Relaxed structures from a DFT study of a Si vacancy near the interface of pseudomorphic Si on Si0.75Ge0.25(001)

They can include metastable forms and reference structures, such as a clean host or a free molecule. Learned potentials proposed many of the starting structures, and made any amorphous part.

A periodic cell (Ge30Si209, charge -4), relaxed in r2SCAN:
239
Lattice="12.287 0 0 0 12.287 0 0 0 32.6992" pbc="T T T"
Si 7.982 0.595 0.711
Si 11.663 1.866 0.717
Si 3.06 3.057 0.733
Si 6.735 4.319 0.711
Ge 10.426 5.523 0.731
Si 1.844 6.74 0.731
Si 5.515 7.989 0.727
Ge 9.197 9.204 0.745
Ge 0.634 10.393 0.708
Si 4.303 11.667 0.737
Ge 0.014 0.013 2.095
Si 3.688 1.223 2.096
Ge 7.368 2.456 2.099
Si 11.053 3.669 2.115
Si 2.428 4.893 2.079
Si 6.155 6.156 2.073
Si 1.241 8.55 2.126
Si 4.895 9.818 2.1
Si 8.542 11.067 2.106
Si 9.823 7.356 2.152
Si 1.875 0.612 3.474
Si 5.513 1.805 3.475
Si 9.238 3.051 3.488
Si 0.592 4.315 3.452
Ge 4.29 5.539 3.456
Si 7.968 6.733 3.474
Si 11.683 7.958 3.484
Si 3.064 9.225 3.483
Si 6.723 10.431 3.471
Ge 10.404 11.664 3.495
Si 3.647 7.387 4.846
Si 7.352 8.573 4.798
Si 11.079 9.793 4.826
Si 2.516 11.092 4.839
Si 6.141 12.272 4.837
Si 9.808 1.24 4.878
Ge 1.203 2.462 4.85
Ge 4.898 3.646 4.89
Ge 8.554 4.865 4.91
Si 12.279 6.122 4.858
Si 7.967 0.644 6.194
Si 11.633 1.837 6.246
Si 10.457 5.489 6.242
Si 1.837 6.736 6.216
Ge 5.526 7.945 6.228
Ge 9.223 9.151 6.187
Ge 0.637 10.475 6.206
Si 4.299 11.812 6.232
Si 3.036 3.036 6.265
Si 6.732 4.139 6.357
Si 0.05 0.051 7.622
Si 11.009 3.655 7.623
Si 2.453 4.898 7.587
Si 6.114 6.045 7.613
Si 9.801 7.3 7.592
Si 1.235 8.583 7.553
Ge 4.958 9.927 7.577
Ge 8.626 11.075 7.569
Si 3.919 1.401 7.677
Si 7.141 2.203 7.742
Si 1.966 0.696 8.884
Si 9.104 2.997 8.912
Si 0.603 4.286 8.947
Si 7.951 6.716 8.934
Ge 11.665 7.989 8.949
Si 4.314 5.354 8.99
Ge 3.061 9.237 8.955
Si 6.764 10.622 8.994
Si 10.491 11.703 8.962
Ge 6.209 0.517 10.052
Si 4.911 3.386 10.236
Si 9.828 1.232 10.317
Si 1.296 2.475 10.298
Si 8.521 4.854 10.277
Si 0.019 6.122 10.316
Ge 3.713 7.289 10.313
Ge 7.365 8.651 10.283
Si 11.07 9.869 10.337
Si 2.451 11.142 10.289
Si 6.673 4.245 11.622
Ge 10.392 5.543 11.636
Ge 4.381 11.816 11.554
Si 8.011 0.631 11.684
Ge 11.718 1.82 11.65
Si 3.09 3.123 11.688
Si 1.832 6.74 11.701
Si 5.553 7.958 11.699
Si 9.225 9.257 11.687
Si 0.649 10.468 11.663
Si 3.645 1.264 13.033
Si 7.408 2.481 13.019
Si 6.157 6.103 13.027
Si 9.784 7.404 13.029
Si 1.265 8.623 13.008
Ge 4.939 9.873 13.013
Si 8.615 11.089 13.049
Ge 11.063 3.693 13.079
Si 2.459 4.926 13.067
Si 0.022 12.257 13.064
Si 1.861 0.584 14.405
Ge 5.534 1.856 14.402
Si 9.178 3.113 14.431
Si 0.648 4.314 14.424
Si 4.311 5.544 14.41
Si 7.973 6.764 14.408
Ge 11.667 8.029 14.383
Si 3.078 9.222 14.406
Si 6.796 10.462 14.425
Si 10.456 11.669 14.405
Ge 9.814 1.24 15.789
Ge 1.245 2.445 15.796
Si 4.923 3.722 15.794
Si 8.598 4.946 15.791
Ge 0.014 6.145 15.814
Si 3.704 7.387 15.768
Si 7.38 8.61 15.774
Si 11.054 9.867 15.801
Si 2.462 11.048 15.777
Si 6.147 12.274 15.794
Si 6.762 4.322 17.148
Si 5.539 8.001 17.135
Si 9.215 9.222 17.143
Si 0.621 10.456 17.146
Si 4.3 11.668 17.14
Si 7.957 0.606 17.172
Si 11.669 1.853 17.187
Si 3.111 3.09 17.167
Si 10.421 5.533 17.175
Si 1.889 6.78 17.168
Si 0.004 0.002 18.515
Si 3.699 1.23 18.503
Si 7.368 2.47 18.505
Si 11.052 3.696 18.525
Si 2.47 4.925 18.515
Si 6.145 6.16 18.504
Si 9.826 7.385 18.513
Si 1.239 8.615 18.509
Si 4.916 9.833 18.503
Si 8.598 11.055 18.514
Si 1.851 0.623 19.861
Si 5.534 1.848 19.866
Si 9.209 3.074 19.87
Si 0.619 4.312 19.864
Si 4.309 5.54 19.869
Si 7.984 6.77 19.867
Si 11.678 7.993 19.86
Si 3.078 9.226 19.866
Si 6.756 10.444 19.867
Si 10.445 11.671 19.865
Si 6.147 0.003 21.219
Si 9.829 1.229 21.219
Si 1.231 2.464 21.217
Si 4.916 3.692 21.22
Si 8.597 4.921 21.219
Si 0.001 6.151 21.22
Si 3.686 7.38 21.222
Si 7.368 8.605 21.227
Si 11.059 9.831 21.221
Si 2.462 11.067 21.221
Si 7.989 0.614 22.576
Si 11.674 1.847 22.571
Si 3.072 3.078 22.574
Si 6.758 4.303 22.577
Si 10.443 5.533 22.572
Si 1.843 6.764 22.576
Si 5.527 7.991 22.58
Si 9.216 9.217 22.577
Si 0.616 10.45 22.573
Si 4.303 11.679 22.576
Si 12.285 0.004 23.927
Si 3.684 1.234 23.929
Si 7.372 2.457 23.929
Si 11.056 3.688 23.927
Si 2.454 4.918 23.929
Si 6.14 6.144 23.932
Si 9.828 7.372 23.929
Si 1.226 8.605 23.929
Si 4.912 9.834 23.931
Si 8.601 11.059 23.933
Si 1.841 0.619 25.283
Si 5.528 1.844 25.284
Si 9.214 3.07 25.284
Si 0.611 4.303 25.284
Si 4.297 5.53 25.285
Si 7.986 6.756 25.285
Si 11.67 7.988 25.284
Si 3.069 9.22 25.284
Si 6.756 10.444 25.286
Si 10.444 11.676 25.287
Si 6.138 -0.001 26.64
Si 9.827 1.229 26.643
Si 1.224 2.459 26.641
Si 4.91 3.684 26.637
Si 8.595 4.909 26.639
Si 12.281 6.143 26.64
Si 3.68 7.373 26.635
Si 7.371 8.598 26.638
Si 11.056 9.83 26.641
Si 2.454 11.062 26.639
Si 7.98 0.612 27.994
Si 11.67 1.844 28
Si 3.07 3.072 27.994
Si 6.751 4.295 27.994
Si 10.437 5.523 27.993
Si 1.84 6.759 27.993
Si 5.526 7.982 27.986
Si 9.212 9.216 27.995
Si 0.613 10.445 27.993
Si 4.295 11.673 27.997
Si 2.453 4.915 29.346
Si 6.129 6.137 29.343
Si 9.819 7.365 29.343
Si 1.227 8.601 29.348
Si 4.914 9.823 29.34
Si 3.679 1.23 29.353
Si 7.361 2.451 29.352
Si 11.051 3.684 29.357
Si 8.595 11.058 29.352
Si 12.286 12.285 29.35
Si 1.839 0.612 30.71
Si 5.52 1.84 30.716
Si 9.203 3.063 30.707
Si 0.615 4.301 30.704
Si 4.291 5.526 30.709
Si 7.968 6.755 30.693
Si 11.666 7.977 30.692
Si 3.08 9.206 30.699
Si 6.749 10.441 30.703
Si 10.441 11.673 30.703
Si 8.561 4.909 32.041
Si 7.337 8.588 32.049
Si 11.047 9.814 32.033
Si 2.493 11.055 32.045
Si 9.826 1.222 32.069
Si 1.223 2.458 32.065
Si 4.895 3.682 32.07
Si 0.014 6.15 32.055
Si 3.679 7.365 32.071
Si 6.136 12.278 32.066

A periodic cell (Ge30Si209, charge -4), relaxed in r2SCAN:
239
Lattice="12.287 0 0 0 12.287 0 0 0 32.6992" pbc="T T T"
Si 7.972 0.641 0.718
Si 11.656 1.901 0.722
Si 3.053 3.098 0.743
Si 6.726 4.362 0.721
Ge 10.419 5.559 0.741
Si 5.504 8.043 0.747
Ge 9.182 9.267 0.748
Ge 0.606 10.446 0.731
Si 4.293 11.711 0.748
Si 1.833 6.795 0.755
Ge 12.262 0.063 2.135
Si 3.678 1.264 2.11
Ge 7.355 2.499 2.111
Si 11.049 3.697 2.121
Si 2.418 4.937 2.088
Si 6.145 6.204 2.08
Si 9.821 7.42 2.133
Si 4.889 9.88 2.129
Si 8.522 11.128 2.128
Si 1.232 8.616 2.154
Si 7.97 6.823 3.448
Si 1.863 0.649 3.484
Si 5.498 1.86 3.494
Si 9.23 3.093 3.493
Si 0.586 4.352 3.461
Ge 4.277 5.588 3.468
Si 11.661 8.016 3.488
Si 3.061 9.3 3.517
Si 6.707 10.522 3.512
Ge 10.35 11.739 3.556
Ge 8.598 4.965 4.842
Si 12.274 6.175 4.847
Si 7.348 8.648 4.795
Si 11.048 9.843 4.843
Si 6.111 0.077 4.91
Ge 1.194 2.49 4.854
Ge 4.898 3.701 4.91
Si 3.639 7.444 4.851
Si 2.507 11.169 4.898
Si 9.724 1.32 4.968
Si 10.467 5.548 6.236
Si 1.825 6.777 6.202
Ge 5.52 8.037 6.212
Ge 9.189 9.227 6.217
Ge 0.614 10.495 6.215
Si 11.622 1.871 6.255
Si 3.018 3.085 6.278
Si 6.783 4.333 6.265
Si 4.285 11.9 6.333
Si 7.848 0.798 6.355
Si 12.265 0.048 7.618
Si 11.065 3.711 7.611
Si 2.46 4.951 7.567
Si 6.117 6.153 7.577
Si 9.792 7.349 7.595
Si 1.218 8.598 7.553
Ge 4.917 9.963 7.603
Ge 8.556 11.152 7.618
Si 3.755 1.471 7.82
Si 7.168 2.619 7.829
Si 1.847 0.626 8.927
Si 9.204 3.098 8.933
Si 0.648 4.289 8.946
Si 4.393 5.231 8.895
Si 7.957 6.742 8.934
Ge 11.664 7.988 8.957
Ge 3.061 9.159 8.965
Si 6.71 10.62 9.031
Si 10.45 11.706 8.983
Si 5.188 2.912 9.645
Ge 6.074 0.353 10.28
Si 9.793 1.244 10.312
Si 1.273 2.44 10.309
Si 8.573 4.901 10.303
Si 0.048 6.114 10.312
Ge 3.757 7.168 10.285
Ge 7.356 8.652 10.301
Si 11.053 9.857 10.345
Si 2.426 11.06 10.307
Si 3.264 2.954 11.461
Si 6.687 4.091 11.458
Si 8.003 0.594 11.709
Ge 11.693 1.794 11.659
Ge 10.439 5.546 11.652
Si 1.878 6.669 11.687
Si 5.564 7.87 11.69
Si 9.224 9.228 11.698
Si 0.633 10.411 11.68
Ge 4.311 11.648 11.668
Si 2.565 4.774 12.927
Si 6.165 5.961 12.932
Si 3.641 1.21 13.017
Si 7.421 2.458 13.005
Si 9.799 7.38 13.039
Si 1.281 8.552 13.003
Ge 11.074 3.67 13.082
Ge 4.931 9.737 13.061
Si 8.622 11.049 13.06
Si 0.02 12.221 13.065
Si 0.726 4.244 14.346
Si 1.863 0.547 14.402
Ge 5.54 1.811 14.377
Si 9.19 3.077 14.427
Si 4.33 5.465 14.354
Si 7.965 6.683 14.352
Ge 11.685 7.985 14.386
Si 3.064 9.147 14.435
Si 6.799 10.405 14.425
Si 10.464 11.627 14.412
Si 3.713 7.3 15.749
Si 7.385 8.536 15.743
Ge 9.824 1.205 15.786
Ge 1.257 2.408 15.787
Si 4.934 3.673 15.776
Si 8.608 4.905 15.779
Ge 0.063 6.075 15.766
Si 11.071 9.824 15.8
Si 2.467 11.007 15.773
Si 6.15 12.231 15.779
Si 6.77 4.284 17.135
Si 10.453 5.487 17.14
Si 5.544 7.949 17.114
Si 9.222 9.167 17.121
Si 0.631 10.422 17.149
Si 4.306 11.632 17.131
Si 7.961 0.567 17.16
Si 11.68 1.821 17.18
Si 3.123 3.054 17.158
Si 1.904 6.726 17.158
Si 3.707 1.196 18.496
Si 7.375 2.433 18.496
Si 11.062 3.663 18.516
Si 2.481 4.883 18.516
Si 6.157 6.122 18.495
Si 9.852 7.341 18.49
Si 1.254 8.574 18.495
Si 4.925 9.79 18.484
Si 8.603 11.01 18.492
Si 0.014 12.26 18.512
Si 8.002 6.739 19.85
Si 11.691 7.966 19.849
Si 1.859 0.599 19.858
Si 5.54 1.822 19.86
Si 9.216 3.048 19.86
Si 0.625 4.285 19.862
Si 4.319 5.514 19.865
Si 3.088 9.197 19.856
Si 6.762 10.412 19.852
Si 10.447 11.643 19.852
Si 9.832 1.204 21.211
Si 1.236 2.441 21.215
Si 4.924 3.668 21.218
Si 8.605 4.897 21.212
Si 0.009 6.129 21.216
Si 3.696 7.357 21.218
Si 7.381 8.579 21.214
Si 11.068 9.807 21.21
Si 2.47 11.043 21.213
Si 6.154 12.263 21.209
Si 7.991 0.6 22.571
Si 11.675 1.832 22.567
Si 3.076 3.066 22.572
Si 6.763 4.291 22.573
Si 10.448 5.521 22.568
Si 1.849 6.753 22.572
Si 5.537 7.977 22.573
Si 9.222 9.205 22.569
Si 0.621 10.437 22.567
Si 4.308 11.666 22.57
Si 3.689 1.223 23.926
Si 7.375 2.447 23.926
Si 11.059 3.678 23.925
Si 2.458 4.91 23.927
Si 6.145 6.135 23.93
Si 9.831 7.364 23.927
Si 1.231 8.597 23.927
Si 4.919 9.824 23.926
Si 8.605 11.049 23.928
Si 0.002 12.28 23.925
Si 1.842 0.62 25.282
Si 5.528 1.846 25.283
Si 9.214 3.073 25.284
Si 0.612 4.305 25.283
Si 4.298 5.532 25.285
Si 7.986 6.759 25.286
Si 11.671 7.99 25.284
Si 3.071 9.221 25.282
Si 6.758 10.446 25.285
Si 10.444 11.677 25.286
Si 6.138 0.003 26.64
Si 9.827 1.235 26.643
Si 1.226 2.466 26.641
Si 4.911 3.69 26.64
Si 8.595 4.915 26.642
Si 12.281 6.149 26.642
Si 3.68 7.379 26.638
Si 7.368 8.604 26.641
Si 11.055 9.835 26.641
Si 2.453 11.066 26.639
Si 7.978 0.629 27.995
Si 11.668 1.863 28
Si 3.067 3.09 27.998
Si 6.747 4.313 27.999
Si 10.435 5.54 27.997
Si 1.836 6.776 27.997
Si 5.52 8 27.994
Si 9.208 9.231 27.998
Si 0.609 10.461 27.996
Si 4.291 11.69 27.998
Si 4.903 9.844 29.348
Si 12.283 0.02 29.352
Si 3.677 1.249 29.357
Si 7.358 2.47 29.355
Si 11.05 3.706 29.364
Si 2.45 4.937 29.354
Si 6.124 6.158 29.353
Si 9.813 7.385 29.351
Si 1.22 8.621 29.356
Si 8.59 11.077 29.355
Si 1.835 0.642 30.714
Si 5.514 1.871 30.72
Si 9.197 3.093 30.712
Si 0.611 4.333 30.717
Si 4.283 5.561 30.723
Si 7.961 6.787 30.705
Si 11.656 8.008 30.701
Si 3.064 9.24 30.714
Si 6.739 10.472 30.706
Si 10.435 11.707 30.703
Si 8.556 4.939 32.05
Si 11.036 9.855 32.036
Si 6.129 0.024 32.072
Si 9.819 1.255 32.073
Si 1.22 2.487 32.072
Si 4.889 3.715 32.078
Si 0.008 6.186 32.069
Si 3.669 7.407 32.089
Si 7.325 8.626 32.059
Si 2.475 11.094 32.064

A periodic cell (Ge30Si209, charge -4), relaxed in r2SCAN:
239
Lattice="12.287 0 0 0 12.287 0 0 0 32.6992" pbc="T T T"
Si 8.015 0.615 0.715
Si 11.711 1.878 0.737
Si 3.093 3.071 0.74
Si 6.772 4.333 0.719
Si 5.54 8.013 0.727
Ge 9.235 9.234 0.731
Ge 0.668 10.425 0.729
Si 4.332 11.688 0.744
Ge 10.482 5.53 0.762
Si 1.873 6.775 0.755
Ge 0.07 0.043 2.139
Si 3.728 1.243 2.111
Ge 7.409 2.473 2.111
Si 2.454 4.911 2.079
Si 6.187 6.181 2.065
Si 9.872 7.399 2.136
Si 4.927 9.842 2.108
Si 8.584 11.089 2.104
Si 11.132 3.67 2.157
Si 1.29 8.602 2.162
Ge 4.31 5.567 3.435
Si 8.013 6.789 3.436
Si 1.943 0.639 3.53
Si 5.551 1.829 3.488
Si 9.292 3.064 3.493
Si 0.683 4.302 3.523
Si 11.718 7.992 3.491
Si 3.115 9.296 3.537
Si 6.761 10.458 3.461
Ge 10.438 11.687 3.507
Ge 8.629 4.937 4.841
Si 3.667 7.407 4.831
Si 7.387 8.605 4.785
Si 11.123 9.827 4.844
Si 6.181 12.285 4.84
Si 9.869 1.261 4.904
Ge 4.922 3.692 4.874
Si 0.025 6.146 4.851
Si 2.622 11.176 4.948
Ge 1.364 2.466 4.985
Si 7.991 0.676 6.189
Si 6.793 4.269 6.227
Si 10.49 5.515 6.228
Si 1.848 6.77 6.2
Ge 5.546 7.964 6.191
Ge 9.245 9.188 6.189
Ge 0.686 10.519 6.227
Si 11.705 1.849 6.274
Si 4.436 11.936 6.386
Si 3.252 3.026 6.464
Si 7.065 2.353 7.559
Si 10.982 3.658 7.607
Si 2.43 4.936 7.567
Si 6.112 6.081 7.575
Si 9.806 7.314 7.579
Si 1.238 8.602 7.552
Ge 4.972 9.909 7.554
Ge 8.638 11.103 7.587
Si 0.155 0.091 7.669
Si 4.478 1.602 8.155
Si 2.115 0.748 8.949
Si 9.029 2.986 8.864
Si 0.578 4.285 8.937
Si 4.257 5.486 8.944
Si 7.955 6.687 8.909
Ge 11.661 7.992 8.943
Ge 3.054 9.272 8.948
Si 6.782 10.472 8.991
Si 10.533 11.709 8.958
Ge 5.977 0.175 10.059
Si 4.741 3.471 10.076
Si 8.489 4.824 10.244
Si 9.739 1.211 10.266
Si 1.218 2.457 10.299
Si 12.275 6.114 10.304
Ge 3.669 7.347 10.326
Ge 7.365 8.561 10.297
Si 11.036 9.854 10.336
Si 2.388 11.127 10.314
Si 6.601 4.177 11.518
Si 7.875 0.599 11.582
Ge 11.622 1.805 11.633
Ge 10.353 5.525 11.618
Si 3.025 3.092 11.66
Si 1.795 6.727 11.697
Si 5.524 7.928 11.707
Si 9.194 9.23 11.684
Si 0.595 10.434 11.672
Ge 4.282 11.667 11.651
Si 3.607 1.233 13.014
Si 7.325 2.44 12.955
Si 6.094 6.033 12.979
Si 9.748 7.377 13.023
Si 1.218 8.594 13.018
Si 8.536 11.079 12.998
Si 12.248 12.242 13.046
Ge 11.011 3.679 13.068
Si 2.431 4.902 13.052
Ge 4.896 9.788 13.082
Si 1.81 0.57 14.384
Ge 5.486 1.829 14.389
Si 9.11 3.082 14.383
Si 0.61 4.288 14.405
Si 4.271 5.513 14.404
Si 7.921 6.715 14.368
Ge 11.623 7.998 14.386
Si 3.019 9.173 14.438
Si 6.763 10.435 14.43
Si 10.388 11.651 14.371
Ge 9.763 1.222 15.761
Ge 1.208 2.427 15.785
Si 4.887 3.696 15.788
Si 8.55 4.91 15.765
Ge 12.27 6.115 15.806
Si 3.664 7.346 15.782
Si 7.346 8.568 15.753
Si 11.002 9.852 15.779
Si 2.418 11.034 15.767
Si 6.108 12.253 15.787
Si 6.726 4.301 17.141
Si 5.508 7.98 17.129
Si 9.178 9.19 17.128
Si 0.575 10.441 17.13
Si 4.26 11.652 17.131
Si 7.92 0.588 17.163
Si 11.625 1.833 17.165
Si 3.075 3.069 17.161
Si 10.382 5.5 17.153
Si 1.852 6.748 17.172
Si 3.67 1.213 18.499
Si 7.342 2.452 18.5
Si 11.022 3.674 18.513
Si 2.443 4.901 18.519
Si 6.121 6.143 18.499
Si 9.803 7.36 18.497
Si 1.209 8.601 18.496
Si 4.889 9.818 18.493
Si 8.565 11.033 18.498
Si 12.256 12.275 18.501
Si 11.654 7.975 19.849
Si 1.82 0.608 19.852
Si 5.508 1.834 19.862
Si 9.185 3.058 19.865
Si 0.59 4.292 19.861
Si 4.287 5.525 19.866
Si 7.964 6.755 19.86
Si 3.052 9.212 19.857
Si 6.73 10.43 19.859
Si 10.415 11.654 19.854
Si 9.811 1.214 21.213
Si 1.212 2.45 21.214
Si 4.902 3.681 21.218
Si 8.584 4.91 21.215
Si 12.273 6.139 21.213
Si 3.671 7.371 21.217
Si 7.354 8.595 21.22
Si 11.042 9.818 21.212
Si 2.444 11.057 21.213
Si 6.131 12.28 21.216
Si 7.974 0.605 22.574
Si 11.658 1.835 22.568
Si 3.058 3.069 22.57
Si 6.747 4.295 22.575
Si 10.431 5.525 22.569
Si 1.831 6.756 22.571
Si 5.516 7.983 22.576
Si 9.203 9.209 22.573
Si 0.602 10.439 22.567
Si 4.288 11.671 22.571
Si 3.681 1.229 23.927
Si 7.369 2.454 23.929
Si 11.053 3.683 23.925
Si 2.452 4.914 23.926
Si 6.139 6.141 23.93
Si 9.825 7.369 23.928
Si 1.223 8.601 23.927
Si 4.91 9.83 23.928
Si 8.597 11.055 23.932
Si 12.282 12.284 23.926
Si 1.84 0.616 25.282
Si 5.527 1.842 25.284
Si 9.214 3.071 25.285
Si 0.611 4.301 25.282
Si 4.298 5.527 25.284
Si 7.986 6.755 25.287
Si 11.67 7.987 25.285
Si 3.069 9.217 25.282
Si 6.756 10.443 25.287
Si 10.443 11.674 25.287
Si 6.148 0.002 26.642
Si 9.837 1.234 26.645
Si 1.234 2.462 26.639
Si 4.921 3.687 26.64
Si 8.605 4.914 26.643
Si 0.004 6.146 26.641
Si 3.691 7.375 26.637
Si 7.38 8.602 26.642
Si 11.064 9.832 26.641
Si 2.463 11.063 26.638
Si 7.994 0.62 27.997
Si 11.684 1.854 28.001
Si 3.081 3.077 27.995
Si 6.765 4.3 28
Si 10.451 5.531 27.999
Si 1.853 6.763 27.994
Si 5.538 7.985 27.993
Si 9.224 9.222 28
Si 0.624 10.45 27.994
Si 4.306 11.677 27.997
Si 0.021 0.01 29.35
Si 4.932 9.831 29.344
Si 3.702 1.238 29.355
Si 7.387 2.46 29.361
Si 11.077 3.698 29.366
Si 2.475 4.924 29.351
Si 6.153 6.145 29.354
Si 9.84 7.377 29.352
Si 1.247 8.61 29.35
Si 8.617 11.07 29.356
Si 1.863 0.624 30.711
Si 5.544 1.851 30.719
Si 9.234 3.075 30.719
Si 0.643 4.319 30.718
Si 4.313 5.536 30.717
Si 7.997 6.764 30.708
Si 11.691 7.992 30.7
Si 3.098 9.218 30.706
Si 6.77 10.455 30.704
Si 10.469 11.693 30.706
Si 11.087 9.842 32.035
Si 6.166 0.007 32.071
Si 9.866 1.239 32.083
Si 1.258 2.47 32.069
Si 4.928 3.695 32.078
Si 8.608 4.92 32.062
Si 0.048 6.174 32.07
Si 3.703 7.38 32.078
Si 7.364 8.607 32.052
Si 2.521 11.073 32.052

A periodic cell (Ge30Si209, charge -3, net moment 1 μB), relaxed in r2SCAN:
239
Lattice="12.287 0 0 0 12.287 0 0 0 32.6992" pbc="T T T"
Si 7.984 0.605 0.705
Si 11.665 1.872 0.709
Si 3.06 3.064 0.728
Si 6.737 4.328 0.706
Ge 10.43 5.529 0.728
Si 1.837 6.746 0.721
Si 5.515 8 0.719
Ge 9.204 9.222 0.73
Ge 0.629 10.405 0.708
Si 4.302 11.674 0.732
Ge 0.005 0.026 2.098
Si 3.686 1.23 2.09
Ge 7.371 2.466 2.093
Si 11.061 3.671 2.111
Si 2.423 4.902 2.07
Si 6.156 6.169 2.063
Si 9.833 7.378 2.132
Si 1.234 8.556 2.118
Si 4.895 9.827 2.095
Si 8.546 11.078 2.098
Ge 4.285 5.551 3.441
Si 7.978 6.773 3.442
Si 1.871 0.619 3.469
Si 5.513 1.816 3.465
Si 9.243 3.06 3.48
Si 0.598 4.318 3.454
Si 11.68 7.97 3.485
Si 3.059 9.223 3.466
Si 6.725 10.448 3.461
Ge 10.393 11.681 3.505
Si 3.647 7.394 4.838
Si 7.354 8.595 4.788
Si 11.067 9.806 4.831
Si 2.496 11.082 4.816
Si 6.136 12.284 4.829
Si 9.788 1.257 4.898
Ge 1.217 2.466 4.859
Ge 4.902 3.665 4.87
Ge 8.589 4.915 4.854
Si 0 6.131 4.855
Si 7.924 0.685 6.221
Si 11.636 1.842 6.25
Si 10.464 5.507 6.236
Si 1.846 6.731 6.213
Ge 5.527 7.967 6.211
Ge 9.204 9.183 6.198
Ge 0.63 10.472 6.204
Si 4.285 11.774 6.194
Si 3.068 3.023 6.273
Si 6.763 4.238 6.269
Si 1.232 8.577 7.549
Si 0.043 0.047 7.623
Si 3.921 1.32 7.641
Si 11.013 3.666 7.619
Si 2.465 4.887 7.583
Si 6.128 6.082 7.589
Si 9.8 7.318 7.587
Ge 4.948 9.924 7.573
Ge 8.59 11.109 7.591
Si 7.141 2.385 7.664
Si 1.971 0.665 8.884
Si 9.098 3.026 8.909
Si 0.613 4.284 8.944
Si 7.955 6.733 8.933
Ge 11.664 7.989 8.95
Si 4.335 5.373 8.963
Ge 3.058 9.224 8.952
Si 6.723 10.632 9.015
Si 10.479 11.706 8.963
Ge 6.073 0.454 10.148
Si 9.791 1.234 10.307
Si 1.297 2.455 10.281
Si 4.99 3.478 10.276
Si 8.544 4.88 10.28
Si 0.03 6.121 10.313
Ge 3.719 7.285 10.319
Ge 7.356 8.66 10.285
Si 11.057 9.866 10.338
Si 2.439 11.112 10.302
Ge 11.703 1.809 11.637
Ge 10.41 5.549 11.642
Ge 4.343 11.725 11.627
Si 7.972 0.615 11.679
Si 3.114 3.067 11.663
Si 6.734 4.267 11.666
Si 1.842 6.724 11.702
Si 5.557 7.946 11.707
Si 9.215 9.255 11.691
Si 0.634 10.449 11.668
Si 3.645 1.23 13.049
Si 7.415 2.463 13.033
Si 2.485 4.893 13.045
Si 9.787 7.404 13.033
Si 1.263 8.605 13.015
Ge 11.067 3.684 13.074
Si 6.162 6.109 13.053
Ge 4.925 9.82 13.063
Si 8.607 11.087 13.052
Si 0.012 12.248 13.062
Si 1.848 0.575 14.412
Ge 5.533 1.845 14.409
Si 9.188 3.1 14.437
Si 0.662 4.294 14.411
Si 4.312 5.527 14.416
Si 7.983 6.762 14.42
Ge 11.667 8.02 14.389
Si 3.061 9.192 14.436
Si 6.796 10.448 14.436
Si 10.452 11.657 14.408
Ge 9.819 1.228 15.796
Ge 1.243 2.437 15.803
Si 4.924 3.709 15.802
Si 8.602 4.934 15.794
Ge 0.023 6.129 15.805
Si 3.696 7.361 15.786
Si 7.386 8.603 15.786
Si 11.056 9.859 15.806
Si 2.456 11.038 15.785
Si 6.145 12.263 15.801
Si 5.538 7.989 17.138
Si 4.297 11.659 17.144
Si 7.958 0.597 17.176
Si 11.669 1.843 17.194
Si 3.109 3.08 17.173
Si 6.765 4.313 17.152
Si 10.429 5.52 17.172
Si 1.885 6.761 17.179
Si 9.22 9.214 17.152
Si 0.619 10.447 17.155
Si 3.699 1.22 18.508
Si 7.37 2.461 18.509
Si 11.053 3.687 18.53
Si 2.469 4.911 18.526
Si 6.148 6.151 18.508
Si 9.834 7.374 18.513
Si 1.24 8.605 18.514
Si 4.916 9.823 18.505
Si 8.599 11.048 18.518
Si 0.005 12.281 18.523
Si 1.852 0.615 19.866
Si 5.534 1.841 19.869
Si 9.21 3.067 19.873
Si 0.618 4.302 19.872
Si 4.311 5.532 19.872
Si 7.989 6.762 19.867
Si 11.68 7.985 19.864
Si 3.079 9.217 19.869
Si 6.756 10.436 19.868
Si 10.445 11.666 19.87
Si 9.829 1.223 21.224
Si 1.231 2.456 21.222
Si 4.918 3.684 21.223
Si 8.599 4.915 21.222
Si 0.003 6.145 21.224
Si 3.689 7.373 21.224
Si 7.371 8.598 21.226
Si 11.06 9.825 21.223
Si 2.463 11.06 21.223
Si 6.148 12.284 21.221
Si 7.988 0.609 22.578
Si 11.674 1.842 22.575
Si 3.072 3.074 22.576
Si 6.759 4.299 22.578
Si 10.444 5.529 22.574
Si 1.845 6.76 22.577
Si 5.53 7.986 22.58
Si 9.216 9.213 22.578
Si 0.617 10.445 22.575
Si 4.304 11.675 22.577
Si -0.001 -0.001 23.929
Si 3.686 1.23 23.929
Si 7.373 2.454 23.93
Si 11.058 3.685 23.929
Si 2.456 4.915 23.93
Si 6.142 6.141 23.932
Si 9.829 7.369 23.93
Si 1.228 8.602 23.93
Si 4.915 9.83 23.93
Si 8.602 11.055 23.933
Si 1.842 0.617 25.283
Si 5.529 1.843 25.283
Si 9.215 3.069 25.283
Si 0.613 4.302 25.283
Si 4.299 5.529 25.284
Si 7.987 6.755 25.285
Si 11.671 7.987 25.284
Si 3.071 9.219 25.283
Si 6.757 10.443 25.286
Si 10.444 11.673 25.286
Si 6.14 -0.001 26.638
Si 9.828 1.229 26.641
Si 1.227 2.46 26.638
Si 4.912 3.684 26.636
Si 8.596 4.91 26.638
Si 12.283 6.143 26.639
Si 3.683 7.373 26.634
Si 7.372 8.599 26.637
Si 11.057 9.83 26.639
Si 2.456 11.061 26.637
Si 7.981 0.615 27.992
Si 11.672 1.847 27.994
Si 3.071 3.074 27.992
Si 6.752 4.297 27.993
Si 10.438 5.525 27.991
Si 1.841 6.761 27.989
Si 5.526 7.984 27.985
Si 9.212 9.218 27.992
Si 0.614 10.447 27.99
Si 4.296 11.675 27.994
Si 0.002 0.003 29.344
Si 7.362 2.454 29.349
Si 2.455 4.918 29.343
Si 6.13 6.141 29.342
Si 9.82 7.369 29.34
Si 1.228 8.604 29.344
Si 4.914 9.826 29.338
Si 8.597 11.061 29.347
Si 3.682 1.232 29.35
Si 11.053 3.687 29.352
Si 1.841 0.616 30.704
Si 5.521 1.845 30.712
Si 9.204 3.069 30.702
Si 0.615 4.304 30.699
Si 4.291 5.532 30.707
Si 7.97 6.761 30.69
Si 11.666 7.982 30.685
Si 3.077 9.212 30.697
Si 6.75 10.447 30.698
Si 10.444 11.682 30.694
Si 8.565 4.915 32.038
Si 0.011 6.153 32.046
Si 7.34 8.595 32.044
Si 11.052 9.826 32.021
Si 2.49 11.061 32.044
Si 9.827 1.23 32.062
Si 1.225 2.462 32.058
Si 4.896 3.689 32.067
Si 3.677 7.373 32.067
Si 6.138 12.284 32.062
